Calculated properties

At the PW91+U level, Cd1 O6 Sn2 Zn1 [R3] shows a conduction-band effective mass of 0.18 m_0.
According to DFT-LDA, Ge1 K2 O4 Pb1 [C2] has a conduction-band effective mass of 1.22 m_0.
According to DFT (PBE), Al1 Ga1 Sb2 [Ima2] (remark: doubtful: the gap is so narrow that the bands may be inverted) has a conduction-band effective mass of 0.02 m_0.
According to DFT (PBE), titania [P6222] has a conduction-band effective mass of 1.19 m_0. In the lab, TiO2 (anatase, I41/amd) shows an electron mass of 1 m_e (approximate).
At the r2SCAN+rVV10 level, Pt1 S5 Se1 Sn2 [Cm] (remark: doubtful: the k-points may have missed a band edge, or a crossing of bands) shows a conduction-band effective mass of 0.72 m_0.
According to DFT (PBEsol), a nanosheet of indium monosulfide (uniaxial strain of +3.2% in the sheet plane, transverse to the shortest primitive vector) has a conduction-band effective mass of 0.23 m_0.
At the DFT-LDA level, Se1 Te2 Zn3 [I-4m2] (+2.4% axial strain along [001] at fixed cross-section) shows a conduction-band effective mass of 0.07 m_0.
According to DFT (PBE), K6 S4 Zn1 [P63mc] (+1.5% axial strain along [11-20] at fixed cross-section) has a conduction-band effective mass of 0.35 m_0.
At the r2SCAN meta-GGA level, HfZrSiO6 [P3m1] shows a conduction-band effective mass of 1.56 m_0.
At the DFT (PBE) level, O9 Pb2 Sn1 Zr3 [P-3m1] shows a conduction-band effective mass of 0.31 m_0.
According to DFT-LDA, MgGe2ZrO5 [P3m1] (+1.5% biaxial strain in the (0001) plane) (remark: doubtful) has a conduction-band effective mass of 0.71 m_0.
According to r2SCAN meta-GGA, Cs1 Na1 Te1 [P4/nmm] has a conduction-band effective mass of 0.34 m_0.
At the AM05 level, Ge3Si13 [Cm] (-2% uniaxial strain along [100]) (remark: doubtful) shows a conduction-band effective mass of 0.28 m_0.
At the PW91 level, Ba1 Ge2 Mg1 O8 Sr2 [P-3m1] shows a conduction-band effective mass of 0.38 m_0.
At the PW91 level, Al3 Ga1 O6 [Cm] (ε_[001] = +1.6%, uniaxial) shows a conduction-band effective mass of 0.34 m_0.
According to PBEsol+D3(BJ), As6 Ga8 P1 Sb1 [Pmm2] ((001) plane strained biaxially by -1%) has a conduction-band effective mass of 0.04 m_0.
At the DFT (PBE) level, Hf2GeO6 [Immm] shows a conduction-band effective mass of 0.53 m_0.
According to DFT-LDA, InB2N3 [Fmm2] has a conduction-band effective mass of 0.39 m_0.
According to r2SCAN+D3(BJ), Al1 Ga3 N4 [Pm] has a conduction-band effective mass of 0.22 m_0.
At the DFT-LDA level, cubic spinel germanium(IV) nitride shows a conduction-band effective mass of 0.19 m_0.
According to DFT (PBEsol), Hf1 O6 Pb2 Sn1 [P4/mmm] has a conduction-band effective mass of 0.28 m_0.
At the DFT (PBE) level, Lu3GaO6 [R3] shows a conduction-band effective mass of 0.38 m_0.
According to DFT (PBEsol), rhombohedral double perovskite Ba2BiTaO6 ((0001) in-plane biaxial strain of +2%, no out-of-plane cell relaxation) has a conduction-band effective mass of 0.48 m_0.
According to revPBE+D3(BJ), CdZn2S3 [P3m1] (-3.6% uniaxial strain along [1-100]) has a conduction-band effective mass of 0.17 m_0.
At the DFT (PBE) level, LaY4N5 [R-3m] (remark: doubtful: the gap is so narrow that the bands may be inverted) shows a conduction-band effective mass of 0.15 m_0.
At the r2SCAN meta-GGA level, Al4PAs3 [R3m] shows a conduction-band effective mass of 0.32 m_0.
According to revTPSS, a nanosheet of Sb4 Se3 Te3 has a conduction-band effective mass of 0.11 m_0.
At the r2SCAN meta-GGA level, K1 O6 Sc1 Ti2 [Amm2] (remark: doubtful) shows a conduction-band effective mass of 2.12 m_0.
At the PBE+D3(BJ) level, C5 Si1 [P3m1] shows a conduction-band effective mass of 0.43 m_0.
At the GFN1-xTB (tight binding) level, Hf1 S8 Ti1 Zr2 [C222] ((100) plane strained biaxially by -1.5%) (remark: doubtful) shows a conduction-band effective mass of 5.10 m_0.
At the DFT (PBE) level, TiSiC2 [Cm] (at 6 GPa) (remark: doubtful) shows a conduction-band effective mass of 1.62 m_0.
At the r2SCAN meta-GGA level, CdHgZn2S4 [Cm] (-2.4% biaxial strain in the (010) plane) shows a conduction-band effective mass of 0.15 m_0.